At the DFT-PBEsol level, HfSc3In4 (#139) (remark: without LO-TO splitting) shows a maximum zone-center phonon frequency (no LO-TO splitting) of 254 1/cm. Measurements on TaCo2Al (Fm-3m) find a = 5.93 Å (L2_1). At the DFT (r2SCAN) level, Heusler TaCo2Al shows a unit cell dimension a of 5.921 Å, a mass density of 10.42 g/cm3 and a mean NN distance of 2.564 Å.